Simulation summary

low quartz (SiO2), Si-site P next to O-site F (P_Si–F_O), charge -1, spin 1/2, about C1 symmetry, nucleus: O with 2 Si at 1.59 to 1.71 Å, 2.98 Å from the atom with the most spin by HSE (remark: this charge is never the stable one) -> spin-up minus spin-down p occupation in the atom's PAW sphere 0.011 electrons
amorphous HfO2 with 6.7 F per nm², reaction HfI3* + F* → Hf vacancy + HfFI3(g) at a top Hf atom (originally bonded to 5 F and 1 O), 1.19 nm² cell by HSE06-D3(BJ)//r²SCAN+rVV10 (remark: not checked against measurements; a state may be metastable; one patch of a glass that a learned potential made; the surface is metastable, as it has a lower form) -> etch product desorption energy 4.26 eV